Computed values

gallium(III) nitride, Ca–H defect pair (Ca_Ga–H_i), charge +1, spin 1/2, about C1 symmetry, nucleus: Ga with 4 N at 1.93 to 1.95 Å, 4.69 Å from the atom with the most spin by DFT-HSE06 (remark: the isotropic part lacks core polarization) -> A_iso(⁶⁹Ga) -12.6 MHz, dipolar hyperfine coupling T(⁶⁹Ga) (A∥ = A_iso + 2T) 3.19 MHz